crystal; system; theory; distance from the Pb atom to its nearest neighbour, As (charge +1) [Å]; displacement of the Pb atom from the lattice site (charge +1) [Å]; distance from the Pb atom to its nearest neighbour, As (charge -1) [Å]; displacement of the Pb atom from the lattice site (charge -1) [Å]
luzonite-type Ga0.75Al0.25As; lead replacing gallium, chemically ordered alloy; HSE06; 2.64; 0.00; 2.79; 0.49